| compound | system | theory | remark | result |
|---|---|---|---|---|
| Si(111), with one H on each top Si atom | etch step (*Si)SiF3 → *SiF + SiF2(g) (SiF2 leaving; once the site has reacted with 2 HF), 1.15 nm² cell | transition-state theory on rev-vdW-DF2//r²SCAN+rVV10 | r2SCAN+rVV10 missed its lab check on barriers | log10 of the rate constant for crossing the barrier (in s⁻¹) at 25 °C -21.5; log10 of the rate constant for crossing the barrier (in s⁻¹) at 250 °C -6.4; log10 of the rate constant for crossing the barrier (in s⁻¹) at 600 °C 1.6 |
| solid Al(C4H14BN2)2H (C4H14BN2 has SMILES CN(C)[BH2-]N(C)C) | molecular crystal, space group Pnn2, 2 formula units per primitive cell, an ordered model of a disordered crystal | PBE0-D4//rev-vdW-DF2 | the same calculation in rev-vdW-DF2 missed its lab check on differences between like compounds; melting and decomposition are ignored; this method overstates metal-organics' vapor pressures, on average over tenfold | log₁₀(P_sat/Pa) at 25 °C -0.5; log₁₀(P_sat/Pa) at 100 °C 2.6; log₁₀(P_sat/Pa) at 150 °C 4.1; log₁₀(P_sat/Pa) at 200 °C 5.2; sublimation temperature T_sub at a vapour pressure of 1 mmHg 359 K |
| amorphous In-Ga-Zn oxide (In:Ga:Zn = 1:1:4) | O atom (bonded to 2 In and 1 Zn at 1.93 to 2.12 Å), defect-free, quenched sample 1 | LAK on r²SCAN geometries | such values missed their lab check; a learned potential made the glass | ¹⁷O QCC (C_Q) 4.15 MHz |
| P substituting for Si at the (101) twin boundary in MnP-type NiSi | one solute atom per 1.01 nm² | GGA-PBEsol | not checked against measurements; the fracture surfaces are metastable | solute-induced change in the work of separation per solute atom in the Rice-Wang model, lowest-energy site on either fracture surface (negative = embrittling) -0.76 eV |
| GaN (wurtzite), B content 8.33% of cation sites | stress-free, one quasi-random Ga44B4N48 cell, single domain | r²SCAN | not checked against measurements | elastic tensor component C11 381 GPa; elastic tensor component C12 136 GPa; elastic tensor component C13 100 GPa; elastic tensor component C33 410 GPa; elastic tensor component C44 105 GPa |
| perovskite (SrTiO3)_4 cell with Mg occupying 1 and Ta occupying 2 of the Ti positions | lowest arrangement found, stress-free, space group P-1, pseudocubic axes a ≤ b ≤ c, single domain at 0 K and fixed strain | r²SCAN+rVV10 with PBEsol's Born charges and ε∞ | this method missed its lab check; its symmetry isn't settled; omits the quantum motion that keeps real SrTiO3 non-polar | ε_r along a between E = −1 and +1 MV/cm 105; field-induced polarization along a at 1 MV/cm 9.18 μC/cm²; energy storage density at 1 MV/cm along the a axis 3.46 J/cm³ |
| palladium cluster (n = 4) on a bare TiN(111) substrate with an titanium-terminated surface | lowest form found, unreacted with the surface | GGA-PBEsol | the same calculation in r2SCAN+rVV10 missed its lab check; includes a change of the slab's own moment; a larger cell may hold a lower, longer shape; the slab's magnetism may be an artefact | formation energy per metal atom (reference: bulk metal) -0.77 eV; mean adsorption energy per atom relative to free atoms (positive = exothermic) 5.21 eV; splitting energy into 2-atom + 2-atom adsorbed clusters 0.37 eV |
| Si dangling bond (backed by two Si and one O) with added H near the interface of La-doped HfO2/SiO2 on Si(001) | 0.5 Å into the Si from interface 1, the upper (001) face of Si against SiO2 | HSE | one site in one model; a lower structure may be missing; this method missed its lab check | H binding energy for a Fermi level at the top of the Si valence band, measured from interstitial H lying 6.5 Å into the Si (positive means bound) 1.99 eV; binding energy E_b vs. H_i located 6.5 Å into the Si (E_F at mid-gap of Si, positive = bound) 2.77 eV; binding energy relative to interstitial H at a depth of 6.5 Å in the Si (positive if bound) with the Fermi level at the Si conduction band minimum 2.59 eV |
| gas-phase reaction TaEtCl4 → TaCl4 + Et | - | r²SCAN-D4//PBE0-D3(BJ) | - | BDE_298 200.8 kJ mol⁻¹ |
| amorphous GaZnO_x (Ga/Zn = 1/1) | Ga atom (neighbours O at 1.81, 1.81, 1.83 and 1.88 Å; nearest metal Zn at 2.93 Å; 2.37 Å from the defect) at interstitial H (charge +1; as a hydroxyl; nearest metals Ga at 2.4 Å, Ga at 2.5 Å, Ga at 2.5 Å, Zn at 2.6 Å and Zn at 2.7 Å) | r²SCAN | not checked against measurements; a learned potential made the glass; without the cell's charged background, about 0.2 eV higher per unit of positive charge; with the core hole its sign may differ | initial-state Ga 1s core-level shift (CLS) from the mean Ga binding energy in the defect-free film 0.39 eV; initial-state chemical shift of the Ga 1s XPS binding energy from the same atom's defect-free value 0.64 eV |
| a Si dangling bond (backed by two Ge and one Si) with added Br near the interface of HfO2/SiO2 on Si0.75Ge0.25(001) strained to Si | 0.6 Å into the Si0.75Ge0.25 from interface 4, the lower (001) face of Si0.75Ge0.25 against SiO2 | r²SCAN | one site in one model; the site was built around H, so may be tight; a lower structure may be missing; not checked against measurements | Br binding energy at fixed charge state q = 0 (free-atom reference, positive = bound) 2.43 eV; Br binding energy E_b (free-atom reference, E_F at the Si0.75Ge0.25 VBM, positive = bound) 2.43 eV; Br binding energy relative to the gas-phase atom (positive when bound, E_F midway between the VBM and CBM of Si0.75Ge0.25) 2.42 eV; energy cost of removing the bound Br as a free atom with E_F at the conduction band edge of Si0.75Ge0.25 2.14 eV |
| gas-phase reaction InH2(iPr) → InH3 + propene | - | transition-state theory on ωB97M(2)//PBE0-D3(BJ) | not checked against measurements | base-10 logarithm of the high-pressure limiting rate constant (in s⁻¹) at 200 °C -3.6; base-10 logarithm of the high-pressure limiting rate constant (in s⁻¹) at 300 °C -0.7; base-10 logarithm of the high-pressure limiting rate constant (in s⁻¹) at 400 °C 1.3 |
| decomposition of surface-bound Al(CH3)2Cl to surface-bound Al(CH3)2 and chlorine adatom on Mo(110) | - | harmonic transition-state theory on r²SCAN+rVV10//rev-vdW-DF2 | the same calculation in rev-vdW-DF2 missed its lab check on barriers; it probably has a faster way to split | decadic logarithm of the forward rate coefficient in s⁻¹ at 200 °C 12.5; decadic logarithm of the forward rate coefficient in s⁻¹ at 300 °C 12.6; decadic logarithm of the forward rate coefficient in s⁻¹ at 400 °C 12.6; log10 k_b (s⁻¹ per site, unit coverages) at 300 °C 8.3; log10 γ at 300 °C, γ = reaction probability per gas-surface collision 0.0 |
| SiO2/Si(110) | Si atom (bonded to 4 O at 1.57 to 1.81 Å; 0.0 Å from the defect's centre; 4.0 Å into the amorphous SiO2 from the interface) at a Si dangling bond (backed by three O) (charge +1; 4.0 Å into the amorphous SiO2 from the interface) in a stack | r²SCAN ΔSCF on HSE06 geometries | atoms' shifts narrowly missed their lab check; one small model of the interface; atoms move off their sites; a final state kept from drawing electrons into an empty level; the frozen core made Si's shifts 12% too large in test molecules | XPS binding-energy shift of Si 2p from the same atom's defect-free value 2.09 eV |
| fcc Rh/fcc Ir (001) interface | listed from the bottom up, strained by up to 0.6%, close-packed rows parallel | PBEsol + Landauer transport | the same calculation in r2SCAN missed its lab check; an idealized interface | area-normalized resistance 0.0625 fΩ m²; mean reflection coefficient for electrons arriving from the bottom Rh layer 16.8 %; average electron reflection coefficient, incident from the top Ir 7.31 %; Landauer–Büttiker conductance per unit area 1.928 ×10¹⁵ S/m² |
| amorphous In-Ga-Zn oxide (In:Ga:Zn = 4:1:1) | In atom (bonded to 5 O; 3.48 Å from the defect) at an O vacancy holding one H (charge +1; as H on metal; the missing O was bonded to 4 In; nearest metals In at 2.0 Å, In at 2.3 Å, In at 2.6 Å, In at 2.6 Å and In at 3.5 Å) | LAK on r²SCAN geometries | such values missed their lab check, which had only other elements; a learned potential made the glass | C_Q(¹¹⁵In) 328 MHz |
| gas-phase reaction AlMeCl2(NH2Me) → AlMeCl2 + MeNH2 | - | ωB97M-V//PBE0-D3(BJ) | this method missed its lab check | BDE_298 148.3 kJ mol⁻¹; Gibbs free energy of reaction at 298 K and 1 bar 101 kJ mol⁻¹; Gibbs free energy of reaction at 500 K and 1 bar 69 kJ mol⁻¹; Gibbs free energy of reaction at 700 K and 1 bar 37 kJ mol⁻¹ |
| bare Ir(111) | reacted BMe3 (split into C2H6B (on Ir) and CH3 (on Ir)), coverage 0.98 per nm² | r²SCAN on r²SCAN+rVV10 geometries | other products may be lower | work function Φ of the adsorbate/substrate system 4.72 eV |
| the gas-phase reaction Hf(iBu)Cl3 → HfHCl3 + Me2C=CH2 | - | transition-state theory on ωB97M(2)//PBE0-D3(BJ) | not checked against measurements; the saddle lies below the separated products | base-10 logarithm of the high-pressure limiting rate constant (in s⁻¹) at 200 °C 1.1; base-10 logarithm of the high-pressure limiting rate constant (in s⁻¹) at 300 °C 3.2; base-10 logarithm of the high-pressure limiting rate constant (in s⁻¹) at 400 °C 4.7 |
| gas-phase ion-pair formation e⁻ + EtPO3H2 → PO(OH)2⁻ + C2H5⁺ + e⁻ | parent molecule: ethylphosphonic acid | ωB97M-V//ωB97X-D3(BJ) | not checked against measurements | reaction threshold energy from thermochemistry at 0 K 9.43 eV |
| Hf0.5Zr0.5O2 in the polar orthorhombic Pca2_1 structure with La replacing 3.12% and Gd replacing 3.12% of the cations, charge-balanced by vacancies on 1.56% of the O sites | stress-free, one quasi-random Hf15Zr15LaGdO63 cell, single domain, axis 1 the long one and 3 along the polarization as counted from fluorite | r²SCAN+rVV10 | - | clamped-ion piezoelectric stress constant e33 0.59 C m⁻²; piezoelectric tensor component e33, internal-displacement contribution -2.21 C m⁻²; clamped-ion elastic stiffness constant c33 423 GPa |
| cubic GaP | antimony at the phosphorus position, neutral | HSE | - | Sb–Ga distance to the 4 nearest Ga neighbors 2.54 Å; spring constant along the Sb–Ga axis for each of the 4 nearest Ga atoms 7.7 eV/Å² |
| amorphous In-Ga-Zn oxide (In:Ga:Zn = 5:1:3) | O atom (neighbours Ga at 1.82 Å (which has 4 O), Zn at 1.95 Å (5 O), Zn at 2.00 Å (4 O)), defect-free, quenched sample 4, 1 eV broadening, energy scale calibrated to ZnO's measured peak | r²SCAN with a full core hole | such values missed their lab check; a learned potential made the glass | onset energy of the oxygen K-edge NEXAFS spectrum at the 0.25 Mb level 531.98 eV; centroid energy of the O K-edge absorption spectrum between 528 and 548 eV 538.60 eV; location of the 1st of 3 maxima in the O K-edge absorption cross-section 534.1 eV; hν at the 2nd of 3 O K-edge absorption maxima 537.2 eV; O K-edge XANES peak position (peak 3 of 3) 542.6 eV |
| PCl3 on Ru(0001) with one hcp-hollow O per four surface Ru atoms in a (2×2) arrangement | coverage 0.99 per nm², reacted: split into PCl (on O and Ru) and 2 × Cl (on Ru), 2 P-Cl bonds opened | vdW-DF2 | not checked against measurements; other products may be lower | reactive adsorption energy from the gas (negative if exothermic) -2.57 eV |
| Si-terminated C49-TiSi2(021) slab (cell edges a < c < b) with adsorbed SiBrCl3 | - | r²SCAN+rVV10//rev-vdW-DF2 | the same calculation in rev-vdW-DF2 missed its lab check on binding energies | ΔG_ads (harmonic approximation, 200 °C, 10 Pa) 0.87 eV; ΔG_ads (harmonic approximation, 300 °C, 10 Pa) 1.12 eV; ΔG_ads (harmonic approximation, 400 °C, 10 Pa) 1.36 eV |
| slab model of the monoclinic ZrO2 (011) surface (P21/c, free-standing, 8 cation layers) | with 3 H2O taken up on each face per 38 Å² cell | PBEsol on r²SCAN+rVV10 geometries | not checked against measurements | total energy referenced to the bulk monoclinic (P21/c) crystal and isolated H2O molecules at T = 0 K -75.4 meV per cation |
| nitrided SiO2 on Si0.75Ge0.25(110) strained to Si | Ge atom (bonded to 4 Si at 2.38 to 2.40 Å; 8.6 Å into the Si0.75Ge0.25 from the interface) in a stack | HSE06 ΔSCF | atoms' shifts narrowly missed their lab check; one small model of the interface | Ge 2p core-level shift with respect to the mean binding energy in the Si0.75Ge0.25 interior 0.00 eV |
| amorphous 1:3:6 indium-gallium-zinc oxide | Zn atom (neighbours O at 1.88, 1.92, 2.00 and 2.00 Å; nearest metal Ga at 2.81 Å; 4.59 Å from the defect) at an O vacancy (charge +1; the missing O was bonded to 2 Ga and 1 Zn; nearest metals Ga at 1.6 Å, Ga at 1.8 Å, Zn at 2.5 Å, Ga at 3.4 Å and Zn at 3.5 Å) | r²SCAN | not checked against measurements; a learned potential made the glass; the isotropic part lacks core polarization; this form is never the stable one in HSE06 | isotropic part of the ⁶⁷Zn hyperfine interaction 5.6 MHz; smallest-magnitude ⁶⁷Zn A-tensor principal component 4.6 MHz; ⁶⁷Zn hyperfine coupling A_yy (intermediate-magnitude principal value) 4.9 MHz; ⁶⁷Zn HFC tensor principal value of greatest magnitude 7.2 MHz |
| Cu2O(100) with a bridging OH density of 5.6 nm⁻², as a model of the native oxide on Cu | reaction O-H* + Ru(tmm)(CO)3 → O-Ru(CO)3(tmm·H)* (Ru(tmm)(CO)3 = tricarbonyl(trimethylenemethane)ruthenium) at a full inhibitor layer of butylphosphonic acid (bound by BuPO3H2 + OH* → PC4H10O3* + H2O; 5.6 per nm²), less one molecule per cell,, 1.43 nm² cell, gas at 10 Pa | transition-state theory on HSE06-D3(BJ)//r²SCAN+rVV10 | not checked against measurements; from a constrained structure, not a true saddle; the final products' energy is unknown; the reference layer relaxed to a lower form; with estimated vibrations | log10(r_net / s⁻¹) per site at 150 °C, competing reactions neglected -60.4; log10(r_net / s⁻¹) per site at 250 °C, competing reactions neglected -49.0; log10(r_net / s⁻¹) per site at 350 °C, competing reactions neglected -41.3 |
| electron-attachment-induced CO loss from gas-phase Mo(C6H6)(CO)2 giving Mo(C6H6)(CO)⁻ | - | PBE0-D3(BJ)//ωB97X-D3(BJ) | not checked against measurements | reaction threshold energy from thermochemistry at 0 K 1.47 eV |
| wurtzite BeO | fluorine in an interstitial position, charge -1 | HSE | - | on-site force constant of F along the softest direction 21.5 eV/Å²; F self-force constant in the principal direction of intermediate stiffness 28.8 eV/Å²; F self-force constant along the stiffest principal axis 28.8 eV/Å² |
| an isolated pair of neutral Cr and Zn atoms | lowest electronic state found, spin-unrestricted | scalar-relativistic ωB97M-V | unlike r2SCAN's | net number of unpaired spins at a separation of 1.3 Å 2 |